{"compound": "tetragonal RbH8InN4", "space_group": "P4/n, No. 85", "method": "PBE", "remark": "doubtful", "hole effective mass mh* harmonically averaged over directions [m_0]": 3.140}
{"compound": "rhombohedral Pb4GeSeTe4", "space_group": "R3m, No. 160", "system": "+1.6% biaxial strain in the (0001) plane", "method": "PBE", "remark": "doubtful: the gap is so narrow that the bands may be inverted", "hole effective mass mh* harmonically averaged over directions [m_0]": 0.079}
{"compound": "mullite-type Al4Bi2O9", "system": "-1% biaxial strain in the (001) plane", "method": "PBEsol", "hole effective mass mh* harmonically averaged over directions [m_0]": 1.880, "total energy per atom referenced to zero strain [meV per atom]": 2.089, "mean in-plane normal stress in the tension-positive convention [GPa]": -2.482}
{"compound": "orthorhombic MoW3Se6Te2", "space_group": "Pmm2, No. 25", "system": "-2% uniaxial strain along [001]", "method": "PBEsol", "remark": "doubtful", "hole effective mass mh* harmonically averaged over directions [m_0]": 0.675}